With MACE-MPA-0 (machine-learned potential), we obtain for HfSiC2 in R3m (+2% uniaxial strain along [0001]) an E(ε) − E(0) of 3.361 meV atom⁻¹ and a uniaxial stress (+ tensile, − compressive) of 3.898 GPa.
Calculations on NaCl-type CaS (+0.8% biaxial strain parallel to (001)) with MACE-MPA-0 (machine-learned potential) yield an E(ε) − E(0) of 1.242 meV atom⁻¹ and a direction-averaged in-plane stress σ$_{ip}$ (positive for tension) of 1.039 GPa.
With GGA-PBEsol, we obtain for CaCd$_{2}$P$_{2}$ in P-3m1, trigonal (+2.4% (0001) biaxial strain, out-of-plane dimension fixed) an E(ε) − E(0) of 11.64 meV atom⁻¹ and a direction-averaged in-plane stress σ$_{ip}$ (positive for tension) of 3.642 GPa.
With GGA-PBE, we obtain for blue gold (AuIn$_{2}$) (+3% biaxial strain parallel to (111)) (remark: doubtful) an E(ε) − E(0) of 12.98 meV atom⁻¹.
Calculations on graphite (C) in P6$_{3}$/mmc, hexagonal (+1.2% biaxial strain parallel to (0001)) with optB88-vdW yield an E(ε) − E(0) of 9.289 meV atom⁻¹ and a direction-averaged in-plane stress σ$_{ip}$ (positive for tension) of 13.91 GPa.
Calculations on MgBe$_{2}$N$_{2}$ in P-3m1, trigonal (ε_[0001] = -0.5%, uniaxial) with TPSS yield an E(ε) − E(0) of 0.257 meV atom⁻¹ and a uniaxial stress (+ tensile, − compressive) of -1.945 GPa.
With SevenNet-0 (machine-learned potential), we obtain for MgZn$_{2}$O$_{3}$ in P3m1, trigonal (ε_[0001] = +1%, uniaxial) an E(ε) − E(0) of 0.652 meV atom⁻¹ and a uniaxial stress (+ tensile, − compressive) of 1.702 GPa.
Calculations on AlB2-type ZrB2 in P6/mmm (+1.6% uniaxial strain along [11-20], other dimensions held) with PET-MAD-S 1.6 (machine-learned potential) yield an E(ε) − E(0) of 3.423 meV atom⁻¹ and a uniaxial stress (+ tensile, − compressive) of 6.559 GPa.